First-principles data

* wurtzite Al$_{0.67}$Sc$_{0.33}$N(0001) thin-film capacitor with its top and bottom Ta(110) electrodes shorted together, 8 cation planes thick, ordered alloy with zigzag chains of the rarer cation, bcc Ta strained to fit the film, single domain: r2SCAN+rVV10 (remark: this method missed its lab check; the electrode is strained by up to 5.2%; an interface reacted; includes any change in the interface's bonding) change in electron Schottky barrier height on polarization reversal (P away from minus toward the electrode) -0.11 eV, change in electron Schottky barrier height on polarization reversal, scaled to a thick film (P away from minus toward the electrode) -0.11 eV, effective screening length λ$_{eff}$ -0.004 Å
* the reaction Mo(N(CH3)2)4* → Mo(N(CH3)2)3* + N(CH3)2* on Si-terminated Mo3Si(110): harmonic transition-state theory on r2SCAN+rVV10//rev-vdW-DF2 (remark: the same calculation in rev-vdW-DF2 missed its lab check on barriers; no saddle was found on the path) log10 of the reverse rate constant in s⁻¹ at 300 °C, per site at unit coverages -12.2, log10 of the reactive uptake coefficient per gas-surface collision at T = 300 °C 0.0
* 4H-silicon carbide, B interstitial, total magnetic moment 1 μB for q = 0 and 0 μB for q = -1: HSE06 (remark: one charge is never the lowest (negative U)) mass-weighted displacement ΔQ between charge states 0 and -1 2.04 amu^½ Å, maximum ionic displacement between the 0 and -1 charge states 0.34 Å
* an isolated pair of neutral Sr and Hf atoms, lowest electronic state found, spin-unrestricted: scalar-relativistic LDA (remark: unlike r2SCAN's) number of unpaired electrons (n$_α$ − n$_β$) at r = 1.2 Å 0.00, number of unpaired electrons (n$_α$ − n$_β$) at r = 2 Å 0.00, number of unpaired electrons (n$_α$ − n$_β$) at r = 2.2 Å 0.00
* ordered Ge$_{0.25}$Si$_{0.75}$ (P-4m2), Hf incorporated on the Ge sublattice, alloy with an ordered atomic arrangement: r²SCAN (remark: may be far off, from a poor partition) Bader charge of the Hf atom in charge state 0 1.51 e
* Ta in place of one Mo atom 1.2 Å below the Si-terminated hexagonal MoSi2(10-11) surface: rev-vdW-DF2 signed vertical distance of Ta above the clean slab's top atoms -1.08 Å, Ta offset from the lattice site 0.12 Å, distance between Ta and the closest Si atom 2.56 Å, partial charge on Ta from Bader analysis 0.84 e, largest atomic displacement in the host lattice 0.08 Å
* amorphous InGaZnO$_4$, O atom (bonded to 1 Ga and 2 Zn; 2.84 Å from the defect) at interstitial H (charge -1; as H on metal; nearest metals Ga at 1.6 Å, In at 2.1 Å, In at 2.7 Å, Zn at 3.3 Å and In at 3.4 Å): r²SCAN (remark: such values missed their lab check; a learned potential made the glass; usually not the lowest form at this charge) oxygen-17 quadrupolar coupling C_Q 5.36 MHz, EFG asymmetry parameter η 0.25
* gaseous ZrOBr2⁺, doublet, cation of: dibromooxozirconium: ωB97X-D3(BJ) Hirshfeld partial charge on zirconium 1.09 e, Hirshfeld partial charge on oxygen -0.34 e, charge on each bromine atom by Hirshfeld partitioning 0.13 e, Hirshfeld spin population on the Zr atom 0.00, Hirshfeld spin population on the O atom 0.00, Hirshfeld N$_α$ − N$_β$ for each Br atom 0.50